formula	case	method	HOMO energy [eV]	lowest unoccupied molecular orbital (LUMO) energy (state may be diffuse) [eV]	solvation energy from a continuum solvent model [kJ mol⁻¹]	dipole moment (origin at the center of mass) [D]
[Sn(C$_{2}$O$_{4}$)(OH)$_{4}$]²⁻ in aqueous solution	octahedral, singlet, ligand bound by 2 carboxyl O; ligand, in any protonation state: oxalate	ωB97M-V/SMD//B3LYP-D4 with no outer waters	-9.891	0.574	-807.8	10.36